DFT results

| Crystal | Symmetry | System | Theory | Remark | Result |
|---|---|---|---|---|---|
| ZrCuSi(210) surface | Pnma | - | RPBE | - | barrier to splitting gaseous NH3 in RPBE 0.17 eV; barrier to splitting adsorbed NH3 in RPBE 1.13 eV; transition-state energy for splitting NH3 in RPBE 0.17 eV; adsorption energy of whole NH3 in RPBE -0.96 eV; energy of NH3's fragments side by side in RPBE -0.47 eV |
| LaNiCu(10-11) surface | P-6m2 | - | RPBE | - | barrier to splitting gaseous NH3 in RPBE 0.38 eV; barrier to splitting adsorbed NH3 in RPBE 0.85 eV; transition-state energy for splitting NH3 in RPBE 0.38 eV; adsorption energy of whole NH3 in RPBE -0.47 eV; energy of NH3's fragments side by side in RPBE -0.69 eV |
| TiCuSn(11-20) surface | P6_3mc | - | RPBE | - | barrier to splitting gaseous NH3 in RPBE 0.10 eV; barrier to splitting adsorbed NH3 in RPBE 0.78 eV; transition-state energy for splitting NH3 in RPBE 0.10 eV; adsorption energy of whole NH3 in RPBE -0.68 eV; energy of NH3's fragments side by side in RPBE -1.65 eV |
| Ce2CoGe | Pmmn | (001) surface | RPBE | on (001), nearest to Ce and Ge | barrier to splitting gaseous NH3 in RPBE 0.44 eV; barrier to splitting adsorbed NH3 in RPBE 0.94 eV; transition-state energy for splitting NH3 in RPBE 0.44 eV |
| Ba4Zn2SiSb3 | Cm | (100) surface | RPBE | - | barrier to splitting gaseous NH3 in RPBE 0.56 eV; barrier to splitting adsorbed NH3 in RPBE 0.99 eV; transition-state energy for splitting NH3 in RPBE 0.56 eV; adsorption energy of whole NH3 in RPBE -0.43 eV; energy of NH3's fragments side by side in RPBE -0.59 eV |
| Ba2ZnSb(111) surface | Fm-3m | - | RPBE | - | barrier to splitting gaseous NH3 in RPBE 0.89 eV; barrier to splitting adsorbed NH3 in RPBE 1.34 eV; transition-state energy for splitting NH3 in RPBE 0.89 eV; adsorption energy of whole NH3 in RPBE -0.46 eV; energy of NH3's fragments side by side in RPBE -0.68 eV |
| Ca3NiCu2(010) surface | Cmcm | - | RPBE | - | barrier to splitting gaseous NH3 in RPBE 0.33 eV; barrier to splitting adsorbed NH3 in RPBE 0.85 eV; transition-state energy for splitting NH3 in RPBE 0.33 eV; adsorption energy of whole NH3 in RPBE -0.52 eV; energy of NH3's fragments side by side in RPBE -0.99 eV |
| Tm3Cu4Ge4 | Immm | (121) surface | RPBE | on (121), nearest to Ge and Tm | barrier to splitting gaseous NH3 in RPBE 0.26 eV; barrier to splitting adsorbed NH3 in RPBE 1.15 eV; transition-state energy for splitting NH3 in RPBE 0.26 eV |
| Ca2Cu(001) surface | I4/mmm | - | RPBE | - | barrier to splitting gaseous NH3 in RPBE 0.64 eV; barrier to splitting adsorbed NH3 in RPBE 1.06 eV; transition-state energy for splitting NH3 in RPBE 0.64 eV; adsorption energy of whole NH3 in RPBE -0.42 eV; energy of NH3's fragments side by side in RPBE -1.31 eV |
| HfTiNi2P2(120) surface | Pmn2_1 | - | RPBE | - | barrier to splitting gaseous NH3 in RPBE 0.00 eV; barrier to splitting adsorbed NH3 in RPBE 0.99 eV; transition-state energy for splitting NH3 in RPBE -0.08 eV; adsorption energy of whole NH3 in RPBE -1.07 eV; energy of NH3's fragments side by side in RPBE -1.38 eV |
| LaAgSi(10-12) surface | P6_3/mmc | - | RPBE | - | barrier to splitting gaseous NH3 in RPBE 0.30 eV; barrier to splitting adsorbed NH3 in RPBE 0.93 eV; transition-state energy for splitting NH3 in RPBE 0.30 eV; adsorption energy of whole NH3 in RPBE -0.63 eV; energy of NH3's fragments side by side in RPBE -0.57 eV |
| LaZrGe | I4/mmm | (001) surface | RPBE | on (001), nearest to Ge and La | barrier to splitting gaseous NH3 in RPBE 0.44 eV; barrier to splitting adsorbed NH3 in RPBE 0.92 eV; transition-state energy for splitting NH3 in RPBE 0.44 eV |